Simulation summary

We ran HSE06 on H interstitial near the amorphous Al2O3/amorphous SiO2 interface (3.6 Å into the amorphous SiO2 from interface 2, bonded to 1 O at charge +1, bonded to 1 Si at charge -1) (remark: one site in one model; a metastable level; a lower state of another sort isn't counted; this method missed its lab check) and found that its trap energy ET − EV for the +1/0 transition, with respect to the a-Al2O3 valence band is 4.94 eV, its energy from the +1/0 transition level up to the amorphous Al2O3 CBM is 0.49 eV, its trap energy ET − EV for the +1/0 transition, with respect to the a-SiO2 valence band is 5.43 eV, its energy from the +1/0 transition level up to the amorphous SiO2 CBM is 2.04 eV, its trap energy ET − EV for the 0/-1 transition, with respect to the a-Al2O3 valence band is 3.26 eV and its energy from the 0/-1 transition level up to the amorphous Al2O3 CBM is 2.18 eV.

When an N vacancy near the interface of Al2O3 on GaN(0001) (4.1 Å into the GaN from interface 1, the Ga face, (0001), of GaN against Al2O3, at a site bonded to 4 Ga) is calculated with HSE06 (remark: one site in one model; this method missed its lab check), the trap energy ET − EV for the +1/0 transition, with respect to the a-Al2O3 valence band is 3.34 eV, the energy from the +1/0 transition level up to the amorphous Al2O3 CBM is 2.10 eV, the trap energy ET − EV for the 0/-1 transition, with respect to the GaN valence band is 3.02 eV, the (0/-1) charge transition level below the CBM of GaN is 0.19 eV, the trap energy ET − EV for the 0/-1 transition, with respect to the a-Al2O3 valence band is 3.41 eV and the energy from the 0/-1 transition level up to the amorphous Al2O3 CBM is 2.03 eV.

When O interstitial near the amorphous Al2O3/amorphous InGaZn4O7 interface (0.3 Å into the amorphous Al2O3 from interface 2, bonded to 1 Al + 1 O at charge 0, bonded to 2 Al + 1 Ga at charge -2) is calculated with HSE06 (remark: one site in one model; a metastable level; not converged with the cell's size; this method missed its lab check), the trap energy ET − EV for the -1/-2 transition, with respect to the a-Al2O3 valence band is 1.53 eV and the energy from the -1/-2 transition level up to the amorphous Al2O3 CBM is 3.91 eV.

We ran HSE06 on a near-interface O vacancy at Al2O3 on cation-terminated In0.5Ga0.5As(001) (3.3 Å into the amorphous Al2O3 from interface 2, the lower cation-terminated (001) face of In0.5Ga0.5As against Al2O3, at a site bonded to 3 Al) (remark: one site in one model; one charge is only metastable; a nearby site is lower; a lower state of another sort isn't counted; a lower structure may be missing; this method missed its lab check) and found that its trap energy ET − EV for the +2/0 transition, with respect to the a-Al2O3 valence band is 3.19 eV and its energy from the +2/0 transition level up to the amorphous Al2O3 CBM is 2.25 eV.